r2SCAN+rVV10 gives alpha-ScO(OH) in Pnma a net magnetic moment μ of 0.00 Bohr magnetons per atom.